Calculated properties

CaEu4C3P2 (Pnma), (010) surface
functional: r²SCAN
remark: on (010), with the saddle 0.62 eV below the gas
r²SCAN barrier height Eb for dissociative chemisorption of gaseous NH3: 0.00 eV

orthorhombic sodium magnesium gallium telluride (NaMg2GaTe4) (Pmn2_1, #31)
functional: r²SCAN+rVV10
atomic volume: 34 Å³/atom

rhombohedral cesium copper telluride (Cs2Cu4Te9) (R3, #146)
functional: r²SCAN+rVV10
magnetization M: 0.0 μ_B/atom

orthorhombic Mg2PN3(100) surface (Cmc2_1, #36)
functional: r²SCAN
surface energy γ: 1.5 J m⁻²

α-Pt2Si(001) surface
functional: the study of adsorption in HSE06+D4 (starting from r²SCAN's structures)
ΔE_H* (HSE06+D4): -0.59 eV

monoclinic calcium magnesium nitride (Ca5Mg4N6) (P2_1/c, #14), (100)-oriented surface
functional: r²SCAN
E_vac − E_VBM: 2.8 eV

rhombohedral Hf8ScY11Rb4O36 (R-3m, #166)
functional: r²SCAN+rVV10
calculated minimum direct energy gap: 3.84 eV

monoclinic iridium bismuth antimonide (IrBiSb) (P2_1/c, #14)
functional: r²SCAN+rVV10
calculated band gap: 0.1 eV

triclinic Pt2SbTe3(001) surface (P-1, #2)
functional: PET-MAD, on structures that it relaxed and DFT didn't
remark: on (001), C next to Sb, H to Te
MLIP activation barrier Ea for CH4 dissociation from the gas phase at MLIP-optimized geometries: 2.27 eV
dissociation barrier of adsorbed CH4 (MLIP, on MLIP-relaxed structures): 2.47 eV
transition-state energy for CH4 dissociation (MLIP energies and geometries): 2.27 eV
CH4 dissociation final-state energy EFS (adjacent fragments, ML potential energies and geometries): 1.15 eV

monoclinic OsSiTe(11-1) surface (P2_1/c, #14)
functional: r²SCAN
surface energy γ: 1.2 J m⁻²

hexagonal zirconium thallium carbide (Zr3Tl2C2) (P6_3/mmc, #194)
functional: GGA-PBEsol
bulk elastic modulus: 120 GPa

monoclinic BeSi4O9 (C2, #5)
functional: derived from a search for surface states (r²SCAN)
remark: may differ on a face or cut of like energy; a learned potential puts a cut that couldn't be used 0.95 J/m² lower
surface band gap as a percentage of the bulk gap at the semi-local level: 34 %

trigonal MgGe2SeCl4 (P3m1, #156), S atom occupying a Cl lattice site
functional: the study of a defect (r²SCAN+rVV10, against HSE06's band edges, with one trapped carrier's self-interaction removed)
ΔEf of the defect at midgap under optimal growth conditions for its formation: -0.96 eV

FePt4Ga3 (R3)
functional: r²SCAN
formation energy: -0.6 eV/atom

CsNaLiAlO3 (C2/m)
functional: PBE0
calculated minimum direct energy gap: 5.51 eV
ρ: 3.63 g/cm3

orthorhombic AlBeGeN3 (Cmc2_1, #36)
functional: r²SCAN
ρ: 4.32 g/cm3
E_hull (compound itself excluded from the hull): 41 meV atom⁻¹
cohesive energy: 5.29 eV/atom

hexagonal intermetallic TaPd6Al (P6_3/mmc, #194)
functional: r²SCAN
shear modulus of elasticity: 88 GPa
modulus of elasticity in tension: 231 GPa

rhombohedral scandium hafnium tantalum nitride (Sc3Hf4TaN8) (R-3m, #166)
functional: r²SCAN
ρ: 10.47 g/cm3
E_hull (compound itself excluded from the hull): 48 meV atom⁻¹
cohesive energy: 7.19 eV/atom
DOS at the Fermi level: 0.26 per eV per atom

tetragonal titanium tantalum oxide (TiTaO4) (I4_1md, #109)
functional: r²SCAN
bulk elastic modulus: 226 GPa

hexagonal actinium cobalt silicide (Ac2CoSi) (P6_3/mmc, #194)
functional: r²SCAN+rVV10
ρ: 7.50 g/cm3
cohesive energy: 4.70 eV/atom

Y3AlO6 (Pnma), ion: Cu, by: interstitial, directions: 1
functional: HSE06 (on a learned potential's structures, which DFT didn't relax again where its forces were small, with any size correction from that potential's own relaxations, and in HSE06's lattice)
HSE06 migration barrier of interstitial Cu along the lowest-energy path: 2.01 eV

tetragonal sodium gallium selenide (NaGaSe2) (I-42d, #122), (211)-oriented surface
functional: r²SCAN
surface energy γ: 0.4 J m⁻²

cubic actinium antimonide (AcSb) (Fm-3m, #225)
functional: r²SCAN+rVV10
magnetization M: 0.0 μ_B/atom

tetragonal AgPN2 (I-42d, #122), Pd atom occupying an Ag lattice site
functional: the study of a defect (r²SCAN, along one configuration coordinate)
RT width of the acceptor PL band: 0.45 eV
total Huang-Rhys (HR) factor of the defect centre: 6.5